Computed values

crystal & case & method & remark & result \\
\hline
amorphous oxide with a metal composition of In:Ga:Zn = 3:2:1 & O atom (bonded to 2 In, 1 Ga and 1 Zn; to 1 In, 1 Ga and 1 Zn without the defect; 3.47 Å from the defect) at interstitial H (charge +1; as a hydroxyl; nearest metals In at 2.5 Å, Zn at 2.5 Å, Zn at 2.8 Å, In at 2.9 Å and In at 3.0 Å) & LAK on r2SCAN geometries & such values missed their lab check; a learned potential made the glass & electric quadrupole coupling constant C_Q of the O-17 nucleus 2.87 MHz \\
indium gallium oxide (amorphous, 1 In per 2 Ga) & O atom (bonded to 2 In and 2 Ga; to 1 In and 2 Ga without the defect; 2.43 Å from the defect) at an O vacancy holding one H (charge +1; as H on metal; the missing O was bonded to 3 Ga; nearest metals Ga at 1.7 Å, Ga at 1.9 Å, Ga at 2.2 Å, In at 3.2 Å and Ga at 3.7 Å) & r²SCAN & such values missed their lab check; a learned potential made the glass; includes a lasting rearrangement of the glass & electric quadrupole coupling constant C_Q of the O-17 nucleus -2.56 MHz; electric field gradient asymmetry parameter 0.78 \\
amorphous oxide with a metal composition of In:Ga:Zn = 10:1:1 & O atom (bonded to 3 In; to 4 In without the defect; 1.73 Å from the defect) at an O vacancy (charge 0; the missing O was bonded to 3 In; nearest metals In at 2.1 Å, In at 2.2 Å, In at 2.8 Å, In at 3.6 Å and In at 3.6 Å) & HSE06 on r2SCAN geometries & such values missed their lab check; a learned potential made the glass; it may ionize in a larger cell; includes a lasting rearrangement of the glass & electric quadrupole coupling constant C_Q of the O-17 nucleus 5.11 MHz \\
indium gallium oxide (amorphous, 1 In per 5 Ga) & O atom (bonded to 3 Ga at 1.84 to 2.02 Å), defect-free, quenched sample 7 & HSE06 on r2SCAN geometries & such values missed their lab check; a learned potential made the glass & electric quadrupole coupling constant C_Q of the O-17 nucleus 4.86 MHz \\
amorphous In-Ga oxide (In:Ga = 2:1) & O atom (bonded to 3 In and 1 Ga at 2.13 to 2.19 Å), defect-free, quenched sample 8 & HSE06 on r2SCAN geometries & such values missed their lab check; a learned potential made the glass; the sign means little, as η is near 1 & electric quadrupole coupling constant C_Q of the O-17 nucleus 3.37 MHz \\
amorphous oxide with a metal composition of In:Ga:Zn = 5:1:3 & O atom (bonded to 2 In and 2 Zn; 3.72 Å from the defect) at an O vacancy (charge +2; the missing O was bonded to 2 In and 2 Zn; nearest metals In at 2.1 Å, Zn at 2.4 Å, In at 2.6 Å, Zn at 2.8 Å and Zn at 2.8 Å) & LAK on r2SCAN geometries & such values missed their lab check; a learned potential made the glass; includes a lasting rearrangement of the glass & electric quadrupole coupling constant C_Q of the O-17 nucleus 1.03 MHz \\
amorphous In-Ga-Zn oxide (In:Ga:Zn = 3:1:1) & O atom (bonded to 3 In; 2.81 Å from the defect) at an O vacancy holding two H (charge 0; as two H on metals; the missing O was bonded to 2 In and 1 Ga; nearest metals In at 1.8 Å, Ga at 2.0 Å, In at 2.9 Å, Zn at 3.1 Å and In at 3.3 Å) & HSE06 on r2SCAN geometries & such values missed their lab check; a learned potential made the glass; includes a lasting rearrangement of the glass & electric quadrupole coupling constant C_Q of the O-17 nucleus 3.46 MHz \\
am-Ga2O3 & O atom (bonded to 3 Ga; 2.61 Å from the defect) at an O vacancy holding two H (charge +2; as one H on metal and a hydroxyl; the missing O was bonded to 3 Ga; nearest metals Ga at 1.7 Å, Ga at 2.1 Å, Ga at 2.9 Å, Ga at 3.3 Å and Ga at 3.4 Å) & r²SCAN & such values missed their lab check; a learned potential made the glass & electric quadrupole coupling constant C_Q of the O-17 nucleus 5.68 MHz; electric field gradient asymmetry parameter 0.46 \\
amorphous Ga-Zn oxide (Ga:Zn = 1:5) & O atom (bonded to 1 Ga and 3 Zn; 3.34 Å from the defect) at interstitial H (charge -1; as H on metal; nearest metals Zn at 1.7 Å, Zn at 1.8 Å, Zn at 2.9 Å, Zn at 3.0 Å and Ga at 3.1 Å) & LAK on r2SCAN geometries & such values missed their lab check; a learned potential made the glass; usually not the lowest form at this charge & electric quadrupole coupling constant C_Q of the O-17 nucleus -2.29 MHz \\
low-density amorphous InGaZnO4 (5.53 g/cm³) & O atom (bonded to 3 In and 1 Zn; 2.70 Å from the defect) at an O vacancy holding one H (charge -1; as H on metal; the missing O was bonded to 3 In and 1 Zn; nearest metals Zn at 2.1 Å, In at 2.3 Å, In at 2.5 Å, In at 2.5 Å and In at 2.8 Å) & HSE06 on r2SCAN geometries & such values missed their lab check; a learned potential made the glass; it may ionize in a larger cell; metals trap two of the electrons, and in HSE06 such forms are almost never as stable as charge +1 & electric quadrupole coupling constant C_Q of the O-17 nucleus -2.97 MHz \\
amorphous oxide with a metal composition of In:Ga:Zn = 1:1:2 & O atom (neighbours Zn at 2.00 Å (which has 4 O), Zn at 2.02 Å (4 O), Zn at 2.03 Å (4 O), In at 2.17 Å (6 O); 3.62 Å from the defect) at an O vacancy with one H 3.4 Å away (charge -1; as H on metal; the missing O was bonded to 1 Ga and 3 Zn; the metals nearest to the vacant site are Zn at 1.5 Å, Ga at 1.6 Å, Zn at 2.8 Å, Zn at 3.3 Å and Zn at 3.4 Å) & LAK on r2SCAN geometries & such values missed their lab check; a learned potential made the glass; metals trap two of the electrons, and in HSE06 such forms are almost never as stable as charge +1 & electric quadrupole coupling constant C_Q of the O-17 nucleus -1.31 MHz; electric field gradient asymmetry parameter 0.50 \\
indium zinc oxide (amorphous, 5 In per 1 Zn) & O atom (bonded to 3 In at 2.09 to 2.19 Å) (the higher in coupling of 2 such), defect-free, quenched sample 7 & HSE06 on r2SCAN geometries & such values missed their lab check; a learned potential made the glass & electric quadrupole coupling constant C_Q of the O-17 nucleus 3.86 MHz \\